Simulation summary

* Cu₃Sr₂O₄Br₂ [I4/mmm], under uniaxial strain of -0.5% in the [001] direction: r2SCAN total magnetic moment per atom 0.09 μB per atom
* Al₁₂MoTaTi₂ [P4/mmm], +4.5% shear deformation between [110] and [001]: LDA D(E) averaged from about 0.4 eV below to about 0.4 eV above EF 0.358 states/eV per atom
* TaSiCSn [Pmm2]: PET-MAD-S 1.6 (machine-learned potential) atomic volume 16.8 A^3/atom
* GeBi2Te4, sheet, +2% uniaxial strain along a shortest lattice vector: WC (remark: doubtful) CBM depth below vacuum 4.50 eV